Computed values

Task: estimate the r²SCAN ΔSCF on r²SCAN+rVV10 geometries result for a surface Mg atom (bonded to 5 O, and to O of the adsorbate; level with the adsorbate-free surface's top heavy atom; one of 3 alike) beside intact adsorbed W(CO)6 on bare MgO(100) surface (coverage 0.71 per nm²) (remark: its lab check passed, but had no case like this; its calibration, in a metal, may not carry over).
Answer: Mg 2p3/2 core-level binding energy (CLBE, from the surface's pre-adsorption vacuum level, aligned to one measured peak) 53.76 eV